We ran PBEsol on the band of the bend of OH bonded to Si (the lower in wavenumber of 2 such; 2 modes per cell) at the reacting site after the step O-H* + SiMe3(NEt2) → O-SiMe2(NEt2)* + CH4 on amorphous SiO₂ surface model (OH coverage = 4.1 nm⁻²) (1.5 nm² cell) (remark: such values missed their lab check in r2SCAN+rVV10; one small patch, and a learned potential made the glass; the product may have lower forms) and found that its intensity-weighted mean harmonic frequency is 1113 cm⁻¹.